| compound | theory | remark | standard deviation over sites of the lowest single-hop barrier (charge 0, the O-O bond passes to another pair of O) [eV] |
|---|---|---|---|
| interstitial O in non-crystalline InGaZnO4 | HSE06 | a learned potential made the glass; not checked against measurements; it may sooner change its charge at most sites; a lower hop is often missed | 0.19 |